First-principles data

Within r²SCAN+U, MnMo2O8Rb (C2/m) is found to have a nearest-neighbour bond length d(Mo–O) of 1.72 angstrom, a nearest-neighbour bond length d(Mn–O) of 1.91 angstrom and a nearest-neighbour bond length d(Rb–O) of 2.99 angstrom. Ce3P6Pa2Pu (C2/m) was studied in DFT-r2SCAN, where its nearest-neighbour bond length d(Pa–P) equals 2.81 angstrom, its nearest-neighbour bond length d(Pu–P) equals 2.87 angstrom and its nearest-neighbour bond length d(Ce–P) equals 2.92 angstrom. In3Sc12Sn (P4/mmm) was studied in DFT-r2SCAN, where its NN Sc–Sc separation equals 3.19 angstrom, its nearest-neighbour bond length d(Sc–In) equals 3.20 angstrom and its nearest-neighbour bond length d(Sc–Sn) equals 3.20 angstrom. Within DFT-r2SCAN, V-phase Al5Cu6Mg2 is found to have a nearest-neighbour bond length d(Cu–Al) of 2.44 angstrom and a nearest-neighbour bond length d(Mg–Cu) of 2.81 angstrom. Within r²SCAN+U, Cl6CsK2Pu (R3) is found to have a nearest-neighbour bond length d(Pu–Cl) of 2.75 angstrom, a nearest-neighbour bond length d(K–Cl) of 3.06 angstrom and a nearest-neighbour bond length d(Cs–Cl) of 3.37 angstrom. Within r²SCAN+rVV10, ORbSe2U (P2_1/m) is found to have a nearest-neighbour bond length d(U–O) of 1.83 angstrom, a nearest-neighbour bond length d(Rb–O) of 2.80 angstrom and a nearest-neighbour bond length d(U–Se) of 2.80 angstrom. Within DFT-r2SCAN, YAg3F7 (Cm) is found to have a nearest-neighbour bond length d(Y–F) of 2.18 angstrom and a nearest-neighbour bond length d(Ag–F) of 2.23 angstrom. Within DFT-r2SCAN, Ce3HoN6Pm2 (C2/m) is found to have a nearest-neighbour bond length d(Ce–N) of 2.48 angstrom, a nearest-neighbour bond length d(Ho–N) of 2.48 angstrom and a nearest-neighbour bond length d(Pm–N) of 2.55 angstrom. BCrFe (Pnma) was studied in DFT-r2SCAN, where its nearest-neighbour bond length d(Fe–B) equals 2.06 angstrom and its nearest-neighbour bond length d(Cr–B) equals 2.20 angstrom. Fe4Hf5Ru (P4/mmm) was studied in DFT-r2SCAN, where its nearest-neighbour bond length d(Hf–Fe) equals 2.72 angstrom and its nearest-neighbour bond length d(Hf–Ru) equals 2.78 angstrom. Within r²SCAN+U, Cu9Na6O32P8 (P-1) is found to have a nearest-neighbour bond length d(P–O) of 1.53 angstrom, a nearest-neighbour bond length d(Cu–O) of 1.89 angstrom and a nearest-neighbour bond length d(Na–O) of 2.23 angstrom. Within DFT-r2SCAN, PPd6SiSr2 (R-3m) is found to have a nearest-neighbour bond length d(Pd–P) of 2.34 angstrom, a nearest-neighbour bond length d(Pd–Si) of 2.40 angstrom and a nearest-neighbour bond length d(Sr–Pd) of 3.23 angstrom.